Computed values

* α-cristobalite SiO2(101) surface with 4.9 single silanol groups per nm², band of the antisymmetric Si-O stretch of O bonded to two Si (one mode per cell) at the reacting site after the step O-SiH3* + H2O → O-SiH2(OH)* + H2 (earlier: SiH3(NiPr2) binds at O-H and loses NiPr2 as HNiPr2), cell area 1.6 nm²: rev-vdW-DF2 (remark: such values missed their lab check in r2SCAN+rVV10; the product may have lower forms) harmonic frequency 1132 cm-1
* elemental silicon-I, N_Si–F_i pair, charge 0, C1 but nearly Cs symmetry, local vibrational mode: the highest of 3, mainly a stretch of Si-F: DFT-r2SCAN harmonic vibrational frequency 850 cm-1, harmonic frequency calculated in the 64-atom host supercell with one k-point 853 cm-1, harmonic LVM frequency (defect nitrogen as ¹⁵N instead of ¹⁴N) 849 cm-1, wavenumber ν̃ in the harmonic approximation (Si-30 replacing one Si-28 atom 1.61 Å away from the defect's F) 840 cm-1